DFT results

| Crystal | Space group | System | Theory | Remark | Result |
|---|---|---|---|---|---|
| bare α-Al2O3(1-102) | - | surface Al atom (bonded to 5 O, and to O of the adsorbate; 0.2 Å below the adsorbate-free surface's top heavy atom; Al-O 1.80 to 2.09 Å, Al-adsorbate O 1.85 Å) beside reacted acetylacetone (enol) (split into C5H7O2 (on Al) and H (on O)), coverage 0.82 per nm² | r²SCAN on r²SCAN+rVV10 geometries | other products may be lower | Bader effective charge of aluminum in the ground state 2.52 e; Q_Bader of Al (final state, incl. core-hole charge) 2.96 e |
| hydroxylated hexagonal La2O3(0001), with 10.0 OH per nm² | - | Al atom (in CH4AlO; bonded to O and C, and to 2 O of the surface) of the adsorbed product of the step O-AlMe2* + H2O → O-AlMe(OH)* + CH4 (earlier: AlMe3 monomer binds at O-H and loses Me as CH4), coverage 0.83 per nm² | r²SCAN on r²SCAN+rVV10 geometries | one of several forms of this termination; the surface is metastable, as it has a lower form; the product may have lower forms; a little less sure, as it converged slowly | Q_Bader of Al (final state, incl. core-hole charge) 2.74 e; core-hole-induced increase in the adsorbate's Bader electron count (overestimates CT) 0.31 |
| tetragonal NbAl3 | I4/mmm, #139 | D022 structure | DFT-r2SCAN | - | Q_B of Al (8 Al + 4 Nb neighbours) 0.14 e; Nb Bader charge in its NbAl_12 coordination unit -0.62 e |
| cubic AlP | F-43m, #216 | - | DFT-r2SCAN | - | Al Bader charge in its AlP_4 coordination unit 2.12 e; P Bader charge in its PAl_4 coordination unit -2.12 e |